1. AlN(0001) with 75% F coverage relative to the top-layer Al sites, Al atom (in AlCl2; bonded to 2 Cl, and to 2 F of the surface) of reacted AlCl3 (split into AlCl2 (on Al and F) and Cl (on Al)), surface coverage 1.00 nm⁻²: PBEsol ΔSCF on r2SCAN+rVV10 geometries (remark: its lab check passed, but had no case like this; the slab has an unscreened polarization field; the slab's own field lowers the top's lines by roughly 0.55 eV against the substrate's; its calibration, in a metal, may not carry over; other products may be lower) core-level Al 2p3/2 binding energy (from the vacuum level of the adsorbate-free surface, calibrated to one measured line) 82.28 eV
2. Si(001)-2×1 with adsorbed Cl on all spectator sites, band of the Si-H stretch of SiH bonded to three Si (one mode per cell) at the reacting site after the step H2Se(g) → SeH* + H* (at the two atoms of one dimer (bare Si and bare Si)), simulation cell of 2.4 nm²: rev-vdW-DF2 (remark: the product may have lower forms) mean length of the stretching bonds 1.501 Å
3. MgO, vanadium dopant on a Mg site, charge q = 0, 2S = 3: hybrid DFT (HSE06) distance from V to O (the 6 nearest O) 2.14 Å, stretching force constant between V and O (the 6 nearest O) 4.6 eV/Å²
4. the reaction AlH3* + RhCl3* → AlH3Cl* + RhCl2* on Rh(111): RPBE//rev-vdW-DF2 (remark: the barrier may be far too high, as the path may not begin at the reactant's lowest pose) activation barrier from the separately adsorbed reactants 0.66 eV